Calculated properties

At the one-shot HSE06 on r2SCAN+rVV10 orbitals and geometries level, a slab model of the monoclinic Hf0.5Zr0.5O2 (111) surface (P21/c, free-standing, 5 cation layers) (Hf and Zr planes interleaved one by one, +3% applied biaxial strain, both faces bare) (remark: this method missed its lab check; the k-mesh can miss a band edge) shows a bulk-referenced ionization potential (average of the two surfaces) of 7.80 eV.
According to one-shot HSE06 on r2SCAN+rVV10 orbitals and geometries, a free-standing (001) film of 6 cation layers cut from monoclinic (P21/c) ZrO2 (at -1.5% biaxial strain, bare) (remark: not checked against measurements; the k-mesh can miss a band edge) has an ionisation energy I (mean of top and bottom faces) of 8.25 eV, an EA (average of both surfaces) of 3.03 eV and a calculated band-gap energy (counting any surface states) of 5.22 eV.